According to DFT-HSE06, In 3d5/2 core electrons in In3S4 (Fd-3m) has a binding energy relative to the Fermi level of 442.09 eV.

At the DFT-r2SCAN level, NaTa3O8 (Ibam) (at 300 kelvin) shows a cubic anharmonicity of the forces at classical thermal amplitudes as a percentage of the harmonic term of 12, a percentage contribution of four-phonon processes to the scattering of heat-carrying phonons of 13 and a tunnelling contribution as a percentage of thermal conductivity of 24.

According to r2SCAN + spin-orbit coupling, holes in paraelectric Sn2P2S6 has a thermopower at 900 K for a doping level of 1e+18 cm⁻³ of 725 uV/K, a thermopower at 900 K for a doping level of 1e+19 cm⁻³ of 527 uV/K, a thermopower at 900 K for a doping level of 1e+20 cm⁻³ of 329 uV/K and a thermopower at 900 K for a doping level of 1e+21 cm⁻³ of 138 uV/K.

At the r2SCAN+U and HSE06 level, V6O7F5 (P1) (remark: signs depend on the cell's orientation) shows an e31 component of the piezoelectric stress tensor of -0.34 C/m2, an e32 component of the piezoelectric stress tensor of 0.07 C/m2, an e33 component of the piezoelectric stress tensor of -0.35 C/m2, an e34 component of the piezoelectric stress tensor of -0.06 C/m2, an e35 component of the piezoelectric stress tensor of 0.17 C/m2 and an e36 component of the piezoelectric stress tensor of -0.11 C/m2.

According to HSE06 + spin-orbit coupling, n-type conduction in Ag3SiF7 (Cm) has a thermopower at 600 K for a doping level of 1e+18 cm⁻³ of -520 uV/K, a thermopower at 600 K for a doping level of 1e+19 cm⁻³ of -324 uV/K and a thermopower at 600 K for a doping level of 1e+20 cm⁻³ of -144 uV/K.

At the r2SCAN+U level, Zn2FeAl3O8 (R-3m) shows an average phonon frequency of the Zn atoms of 198 cm-1, an average phonon frequency of the Fe atoms of 272 cm-1, an average phonon frequency of the Al atoms of 418 cm-1 and an average phonon frequency of the O atoms of 504 cm-1.

According to r2SCAN + spin-orbit coupling, electrons in K3YF6 (P21/c) has a thermopower at 300 K for a doping level of 1e+18 cm⁻³ of -424 uV/K, a thermopower at 300 K for a doping level of 1e+19 cm⁻³ of -232 uV/K and a thermopower at 300 K for a doping level of 1e+20 cm⁻³ of -78 uV/K.

At the DFT-r2SCAN level, MgTa2O6 (Pmn21) shows a one-dimensional rms displacement of Mg atoms at 298 K of 0.084 Å, a one-dimensional rms displacement of Ta atoms at 298 K of 0.060 Å and a one-dimensional rms displacement of O atoms at 298 K of 0.076 Å.

At the r2SCAN+rVV10 level, InSnTe (R-3m) (at 300 kelvin) shows a κL of 4.4 W/mK, a lattice thermal conductivity without isotope scattering of 4.5 W/mK, a lattice thermal conductivity κL for 100 nm grains of 2.3 W/mK, a lattice thermal diffusivity of 4.0 mm²/s, a heat capacity at constant volume (Cv) of 1.12 MJ/(m³ K) and a heat-capacity-weighted anharmonic linewidth-to-frequency ratio in percent of 1.3.

According to DFT-r2SCAN, HoPS (Pnma) has a one-dimensional rms displacement of Ho atoms at 0 K of 0.032 Å, a one-dimensional rms displacement of P atoms at 0 K of 0.049 Å and a one-dimensional rms displacement of S atoms at 0 K of 0.047 Å.

At the DFT-HSE06 level, LiZnPS4 (I-4) shows an ε∞ of 4.35, a refractive index of 2.08, a birefringence δ of 0.009, a reflectivity below the band gap of 0.124 and an electronic part of the polarisability (αel) of 18.8 Å³ per formula unit.

At the r2SCAN+rVV10 level, Cd2SnGeAs4 (I-4) (at 300 K) shows a frequency at 50% cumulative lattice thermal conductivity of 26 cm-1 and a frequency at 90% cumulative lattice thermal conductivity of 75 cm-1.

At the HSE06 + spin-orbit coupling level, holes in K4UO5 (P-1) (remark: The holes are so heavy that they may hop rather than move in bands, which the calculation assumes) shows a thermopower at 600 K for a doping level of 1e+18 cm⁻³ of 819 uV/K, a thermopower at 600 K for a doping level of 1e+19 cm⁻³ of 620 uV/K, a thermopower at 600 K for a doping level of 1e+20 cm⁻³ of 422 uV/K and a thermopower at 600 K for a doping level of 1e+21 cm⁻³ of 220 uV/K.

According to r2SCAN + spin-orbit coupling, holes in CuGa2AsSe2 (I-4m2) (remark: The undoped crystal's own electrons and holes change the coefficient by 10 μV/K or more up to 10¹⁸ per cm³ at 300 K, up to 10¹⁹ at 600 K and up to 10²⁰ at 900 K, and the second set's often at heavier doping and lower temperature too. Those values, of which some even have their sign reversed, hang on the gap, and on giving electrons and holes the same relaxation time. r2SCAN usually makes a gap too narrow. HSE06 gives these bands a gap of 0.82 eV) has a thermopower at 600 K for a doping level of 1e+18 cm⁻³ of -80 uV/K, a thermopower at 600 K for a doping level of 1e+19 cm⁻³ of 260 uV/K, a thermopower at 600 K for a doping level of 1e+20 cm⁻³ of 250 uV/K and a thermopower at 600 K for a doping level of 1e+21 cm⁻³ of 111 uV/K.

At the r2SCAN+rVV10 level, AsP3 (Pm) (at 300 kelvin) shows a 50% thermal conductivity accumulation frequency at 100 nm grain size of 109 cm-1 and a 90% thermal conductivity accumulation frequency at 100 nm grain size of 248 cm-1.

According to DFT-r2SCAN, LiRuF6 (R-3) (at 300 kelvin) has a 50% thermal conductivity accumulation frequency at 100 nm grain size of 58 cm-1 and a 90% thermal conductivity accumulation frequency at 100 nm grain size of 225 cm-1.

At the r2SCAN+U+rVV10 level, MnHfBr6 (P-31c) shows a one-dimensional rms displacement of Mn atoms at 298 K of 0.150 Å, a one-dimensional rms displacement of Hf atoms at 298 K of 0.130 Å and a one-dimensional rms displacement of Br atoms at 298 K of 0.150 Å.

At the DFT-r2SCAN level, BaZnO2 (Cmcm) shows a hull distance of 6 meV atom⁻¹, a cohesive energy of 4.55 eV per atom and a mass density of 6.29 g/cm³.

At the r2SCAN+U+rVV10 level, CsNiCl3 (P63/mmc) shows a one-dimensional rms displacement of Cs atoms at 298 K of 0.150 Å, a one-dimensional rms displacement of Ni atoms at 298 K of 0.115 Å and a one-dimensional rms displacement of Cl atoms at 298 K of 0.128 Å.

At the r2SCAN+U level, Na2CoGeO4 (Pmn21) (at 600 K) shows a frequency at 50% cumulative lattice thermal conductivity of 60 cm-1 and a frequency at 90% cumulative lattice thermal conductivity of 167 cm-1.

According to HSE06 + spin-orbit coupling, holes in MgInAlS4 (I-4) has a thermopower at 600 K for a doping level of 1e+18 cm⁻³ of 808 uV/K, a thermopower at 600 K for a doping level of 1e+19 cm⁻³ of 609 uV/K, a thermopower at 600 K for a doping level of 1e+20 cm⁻³ of 411 uV/K and a thermopower at 600 K for a doping level of 1e+21 cm⁻³ of 215 uV/K.

At the DFT-r2SCAN level, Ba3Sc2TeO9 (P63mc) (at 600 kelvin) shows a lattice thermal conductivity along the a axis within a single 100 nm grain of 1.5 W/mK, a grain-interior phonon thermal conductivity parallel to b at 100 nm grain size of 1.5 W/mK and a single-grain lattice thermal conductivity κl (c axis, 100 nm grain) of 1.1 W/mK.

At the r2SCAN+rVV10 level, BaCaMgP2 (Cmc21) (at 300 kelvin) shows a 50% thermal conductivity accumulation frequency at 100 nm grain size of 64 cm-1 and a 90% thermal conductivity accumulation frequency at 100 nm grain size of 221 cm-1.

According to r2SCAN+rVV10, Ba3MgUS6 (R-3c) (at 300 kelvin) has a lattice thermal conductivity along the a axis within a single 100 nm grain of 1.2 W/mK, a grain-interior phonon thermal conductivity parallel to b at 100 nm grain size of 1.2 W/mK and a single-grain lattice thermal conductivity κl (c axis, 100 nm grain) of 1.8 W/mK.

At the r2SCAN+U level, Mg2SnVO6 (P1) (at 300 kelvin) shows an a-axis lattice thermal conductivity of 9.8 W/mK, a lattice contribution to the b-axis thermal conductivity of 10 W/mK and a lattice thermal conductivity κl in the c direction of 9.8 W/mK.

According to DFT-r2SCAN, Cd2V2O7 (C2/m) has a low-frequency dielectric constant of 12.0.

According to r2SCAN + spin-orbit coupling, holes in In2Te3 (Cc) (remark: The undoped crystal's own electrons and holes change the coefficient by 10 μV/K or more up to 10¹⁸ per cm³ at 900 K, and the second set's often at heavier doping and lower temperature too. Those values hang on the gap, and on giving electrons and holes the same relaxation time. r2SCAN usually makes a gap too narrow. HSE06 gives these bands a gap of 1.03 eV) has a thermopower at 300 K for a doping level of 1e+18 cm⁻³ of 402 uV/K, a thermopower at 300 K for a doping level of 1e+19 cm⁻³ of 218 uV/K, a thermopower at 300 K for a doping level of 1e+20 cm⁻³ of 91 uV/K and a thermopower at 300 K for a doping level of 1e+21 cm⁻³ of 34 uV/K.

At the DFT-r2SCAN level, ErBi2O4I (P4/mmm) shows a band center of the strongest IR absorption of 257 cm-1, an IR intensity of the most intense mode of 4628 km/mol, a total intensity of the IR-active modes of 7464 km/mol and a max. polar LO freq. of 526 cm-1.

According to DFT-r2SCAN, RbSmP4O12 (C2/c) (at 300 kelvin) has a median free path of the heat carriers of 10 nm, a thermal-conductivity-weighted median phonon group velocity of 2.2 km/s and a median relaxation time of heat-carrying phonons of 4.8 ps.

At the DFT-r2SCAN level, CaCl2-type PtO2 (at 600 kelvin) shows a cubic anharmonicity of the forces at classical thermal amplitudes as a percentage of the harmonic term of 17, a percentage contribution of four-phonon processes to the scattering of heat-carrying phonons of 7 and a tunnelling contribution as a percentage of thermal conductivity of 0.00.

According to DFT-r2SCAN, Na2MgSi5O12 clinopyroxene has a low-frequency dielectric constant of 7.1.

According to DFT-r2SCAN, Ag2GeTeO6 (R3) has a hull distance of 0.0 meV atom⁻¹, a cohesive energy of 3.92 eV per atom, a mass density of 6.60 g/cm³ and a formation energy with SOC of -1.019 eV per atom.